Simulation summary

DFT-r2SCAN predicts that missing O atom with S added, near the boundary of amorphous HfO2 on amorphous InGa3Zn2O8 (distance from interface 1 into the amorphous HfO2: 0.2 Å) (remark: one site in one model; shallow levels aren't counted; the passivant doesn't stay bonded at the defect; the defect moves or rebonds away from this site; includes a wider rearrangement of the stack; a more oxidized form may be more stable) has a stable defect charge at EF − EV = 0, with EV that of a-InGa3Zn2O8 of 6 e and a stable charge state at the CBM of amorphous InGa3Zn2O8 of 4 e.